DFT results

compound  system  method  remark  energy of mixing from NiPS3 and NiPSe3 as such sheets [meV/atom]
NiPSe2S  free-standing 2D crystal  GGA-PBE  not the ground state; doubtful: the cell and its end members may not have kept one structure  4.309
Ni2P2Se5S  free-standing 2D crystal  PET-OMat-S (machine-learned potential)  not the ground state; doubtful: the cell and its end members may not have kept one structure  4.502